Computed values

Task: estimate the r2SCAN result for CdCr$_4$Se$_8$ (cadmium chromium selenide) in F-43m.
Answer: ΔH$_f$ -0.7 eV atom⁻¹

Q: What does r2SCAN give for intermetallic Hf$_3$Al in P6$_3$/mmc?
A: The ΔH$_f$ is -0.2 eV atom⁻¹.

Task: estimate the r2SCAN result for NaNbO(P$_2$O$_7$) in P2$_1$/c.
Answer: ΔH$_f$ -2.5 eV atom⁻¹

Q: What does r2SCAN give for Ca$_2$ScPt$_7$As$_3$ (calcium scandium platinum arsenide) in I-4m2?
A: The ΔH$_f$ is -1.0 eV atom⁻¹.

Task: estimate the r2SCAN+rVV10 result for Ti$_3$Cu$_2$O (titanium copper oxide) in P4$_1$32.
Answer: ΔH$_f$ -1.1 eV atom⁻¹

Q: What does r2SCAN give for spinel cadmium thioindate?
A: The ΔH$_f$ is -0.8 eV atom⁻¹.

Task: estimate the r2SCAN+rVV10 result for Laves phase RbBi$_2$.
Answer: ΔH$_f$ -0.4 eV atom⁻¹

Task: estimate the r2SCAN+rVV10 result for CaNi$_2$Ge$_2$ (calcium nickel germanide) in I4/mmm.
Answer: ΔH$_f$ -0.6 eV atom⁻¹